Compound; Case; Method; Remark; Result
amorphous gallium-zinc oxide (2:1 Ga:Zn); "Zn atom (bonded to 4 O; to 5 O without the defect; 2.32 Å from the defect) at an O vacancy (charge +2; the missing O was bonded to 2 Ga and 1 Zn; nearest metals Ga at 1.8 Å, Zn at 2.3 Å, Ga at 2.4 Å, Ga at 3.1 Å and Ga at 3.1 Å)"; HSE06 on r2SCAN geometries; "such values missed their lab check; a learned potential made the glass"; quadrupole coupling C_Q of ⁶⁷Zn 19.1 MHz
InGaZnO₄ in the amorphous phase; "Zn atom (with a share of the trapped electrons; neighbours O at 1.98, 2.01 and 2.10 Å; nearest metal Ga at 2.50 Å; 1.64 Å from the defect) at an O vacancy with one H 2.2 Å away (charge -1; as H on metal; the missing O was bonded to 1 Ga and 2 Zn; the metals nearest to the vacant site are Zn at 1.6 Å, Ga at 1.7 Å, Zn at 1.7 Å, Zn at 2.7 Å and Zn at 3.3 Å)"; HSE06 on r2SCAN geometries; "such values missed their lab check; a learned potential made the glass; it may ionize in a larger cell; metals trap two of the electrons, and in HSE06 such forms are almost never as stable as charge +1"; "quadrupole coupling C_Q of ⁶⁷Zn 10.9 MHz; field-gradient asymmetry η 0.60"
amorphous Ga-Zn oxide (Ga:Zn = 1:2); Zn atom (bonded to 4 O at 1.90 to 2.17 Å), defect-free, quenched sample 5; r2SCAN; "such values missed their lab check; a learned potential made the glass"; "quadrupole coupling C_Q of ⁶⁷Zn -28.2 MHz; field-gradient asymmetry η 0.51"
amorphous indium-zinc oxide (1:3 In:Zn); "Zn atom (bonded to 4 O; to 3 O without the defect; 2.41 Å from the defect) at interstitial H (charge -1; as a hydroxyl; nearest metals Zn at 2.4 Å, Zn at 2.4 Å, Zn at 2.7 Å, Zn at 2.8 Å and Zn at 2.9 Å)"; LAK on r2SCAN geometries; "such values missed their lab check; a learned potential made the glass; it may ionize in a larger cell; metals trap two of the electrons, and in HSE06 such forms are almost never as stable as charge +1; includes a lasting rearrangement of the glass"; quadrupole coupling C_Q of ⁶⁷Zn 29.0 MHz
amorphous indium-zinc oxide (2:1 In:Zn); Zn atom (bonded to 4 O at 1.97 to 2.01 Å), defect-free, quenched sample 6; HSE06 on r2SCAN geometries; "such values missed their lab check; a learned potential made the glass"; quadrupole coupling C_Q of ⁶⁷Zn -16.5 MHz
amorphous InGaZnO_x (In/Ga/Zn molar ratio 2/3/1); "Zn atom (bonded to 4 O; to 5 O without the defect; 2.15 Å from the defect) at an O vacancy holding one H (charge +1; as H on metal; the missing O was bonded to 2 Ga and 1 Zn; nearest metals Ga at 1.7 Å, Zn at 2.2 Å, Ga at 2.2 Å, Zn at 2.8 Å and Ga at 3.2 Å)"; r2SCAN; "such values missed their lab check; a learned potential made the glass; includes a lasting rearrangement of the glass"; "quadrupole coupling C_Q of ⁶⁷Zn 9.1 MHz; field-gradient asymmetry η 0.40"
amorphous gallium-zinc oxide (1:5 Ga:Zn); "Zn atom (bonded to 4 O; 3.65 Å from the defect) at an O vacancy holding two H (charge 0; as two H on metals; the missing O was bonded to 1 Ga and 3 Zn; nearest metals Ga at 1.8 Å, Zn at 2.0 Å, Zn at 2.7 Å, Zn at 2.8 Å and Zn at 3.1 Å)"; HSE06 on r2SCAN geometries; "such values missed their lab check; a learned potential made the glass; the sign means little, as η is near 1"; quadrupole coupling C_Q of ⁶⁷Zn 17.5 MHz
amorphous InGaZnO_x (In/Ga/Zn molar ratio 2/1/2); "Zn atom (neighbours O at 1.92, 1.96, 2.04 and 2.04 Å; nearest metal Ga at 2.89 Å; 2.39 Å from the defect) at an O vacancy (charge +2; the missing O was bonded to 2 In, 1 Ga and 1 Zn; nearest metals Ga at 2.1 Å, Zn at 2.4 Å, In at 2.4 Å, In at 2.7 Å and Ga at 3.0 Å)"; LAK on r2SCAN geometries; "such values missed their lab check; a learned potential made the glass; includes a lasting rearrangement of the glass"; "quadrupole coupling C_Q of ⁶⁷Zn 26.3 MHz; field-gradient asymmetry η 0.61"